Calculated properties

OsSbS in P21/c, No. 14 by vdW-DF3-opt2 -> volumetric mass density 10.16 g/cm³, energy relative to competing phases -37 meV per atom [expt.: density 10.35 g/cm³ (arsenopyrite type, 298 K, X-ray density)]
BaCu2Sb2 in I4/mmm by r2SCAN+rVV10 -> volumetric mass density 7.09 g/cm³, cohesive energy (E_coh) 3.74 eV atom⁻¹, DOS at EF 0.355 per eV per atom
CoTaP in Pnma, No. 62 by DFT (PBEsol) -> volumetric mass density 12.14 g/cm³, DOS at EF 0.69 per eV per atom
As3PTeS4 in P-1, No. 2 by r2SCAN+D4 -> volumetric mass density 3.47 g/cm³, energy relative to competing phases 48 meV per atom
Pb2Li2O5 in P21/m, No. 11 by DFT (r2SCAN) -> volumetric mass density 7.04 g/cm³, energy relative to competing phases 43 meV per atom, cohesive energy (E_coh) 3.89 eV atom⁻¹
NiLi3F5 in P1, No. 1 by r2SCAN+U -> volumetric mass density 3.41 g/cm³
CdRb2F4 in I4/mmm, No. 139 by DFT (r2SCAN) -> volumetric mass density 4.41 g/cm³, energy relative to competing phases -2 meV per atom, cohesive energy (E_coh) 3.63 eV atom⁻¹
Al2NiThSi in I4mm, No. 107 by DFT (r2SCAN) -> volumetric mass density 7.00 g/cm³, energy relative to competing phases -31 meV per atom, cohesive energy (E_coh) 5.20 eV atom⁻¹, DOS at EF 0.40 per eV per atom